Simulation summary

| Compound | Case | Theory | Ionization potential [eV] |
|---|---|---|---|
| Hf2Zr2Se5S3 | atomically thin sheet | DFT (PBE) | 5.64 |